r2SCAN meta-GGA predicts that bulk diffusion of W in Cu (remark: this method missed its lab check) has a vacancy-mediated migration barrier of substitutional W on Cu sites, as an W–vacancy pair of 1.15 eV.